Crystal, System, Functional, Remark, Result
"In-Ga-Zn oxide (amorphous, 5:1:6 metal atomic ratio)", "O atom (bonded to 2 In and 1 Zn; 1.52 Å from the defect) at interstitial H (charge +1; as a hydroxyl; nearest metals Zn at 2.2 Å, In at 2.5 Å, Zn at 2.5 Å, In at 2.5 Å and In at 2.6 Å)", r2SCAN meta-GGA, such values missed their lab check; a learned potential made the glass, nuclear quadrupole coupling constant C_Q of ¹⁷O 3.95 MHz; quadrupole asymmetry parameter η 0.25
"In-Ga-Zn oxide (amorphous, 3:2:1 metal atomic ratio)", "In atom (bonded to 6 O at 2.13 to 2.34 Å), non-defective cell, melt-quench realization 7", r2SCAN meta-GGA, "such values missed their lab check, which had only other elements; a learned potential made the glass; the sign means little, as η is near 1", ¹¹⁵In C_Q -82 MHz; quadrupole asymmetry parameter η 0.94
amorphous HfO2 on amorphous In3GaZn2O8, O atom (bonded to 1 Ga at 1.97 Å and 2 Hf at 2.09 to 2.16 Å; 2.5 Å from the defect's centre; 0.6 Å into the amorphous HfO2 from the interface) at an O vacancy (charge 0; 0.5 Å into the amorphous In3GaZn2O8 from the interface) in a stack, r2SCAN ΔSCF on HSE06 geometries, atoms' shifts narrowly missed their lab check; one small model of the interface, change in the same atom's O 1s binding energy on introducing the defect -0.19 eV
adsorbed N2H4 on Mo(110) with preadsorbed CH2CHCHCH2 at 1.8 per nm², simulation cell of 1.12 nm² in the surface plane, rev-vdW-DF2, this method missed its lab check on clean surfaces; the layer has a lower arrangement that the search missed, E_ads (negative if bound) -1.40 eV; ΔE_ads relative to the clean surface (positive = weaker adsorption) 0.34 eV
amorphous ternary oxide containing indium and zinc in a mole ratio of 1 to 1, "O atom (bonded to 2 In and 2 Zn; 3.03 Å from the defect) at an O vacancy with one H 3.6 Å away (charge -1; as H on metal; the missing O was bonded to 1 In and 3 Zn; the metals nearest to the vacant site are In at 2.0 Å, Zn at 2.1 Å, In at 2.4 Å, In at 2.6 Å and Zn at 3.1 Å)", r2SCAN meta-GGA, "such values missed their lab check; a learned potential made the glass; it may ionize in a larger cell; metals trap two of the electrons, and in HSE06 such forms are almost never as stable as charge +1", nuclear quadrupole coupling constant C_Q of ¹⁷O -2.43 MHz; quadrupole asymmetry parameter η 0.61
"In-Ga-Zn oxide (amorphous, 2:1:3 metal atomic ratio)", "Zn atom (bonded to 4 O at 1.92 to 2.04 Å), non-defective cell, melt-quench realization 6", r2SCAN meta-GGA, such values missed their lab check; a learned potential made the glass, ⁶⁷Zn NMR quadrupolar coupling parameter C_Q -16.9 MHz; quadrupole asymmetry parameter η 0.54
first intermediate in the aqueous cleavage of the Hf-O bond of Hf(OH)3-OHf(OH)3 (a cluster model of HfO2) by HF2⁻ with NH4⁺, "3 further explicit waters, etchant at 1 mol/L, its parts already together, a path on which the metal first binds the new group; at this point: with the bond whole and a new group other than water on the metal", ωB97M-V/SMD//B3LYP-D4, -, WBI(Hf–O_leaving) 0.45; central Hf atomic charge (IAO) 1.75 e; IAO-derived partial atomic charge on the O being displaced -0.82 e; WBI of the newly formed Hf–F bond 0.61
"S-doped layered hexagonal ZnO, held flat, with S on 8.33% of anion sites", "no applied stress or strain, modeled with a Zn48O44S4 cell", DFT-LDA, the same calculation in HSE06 missed its lab check, computed E_gap (counting any defect levels) 1.01 eV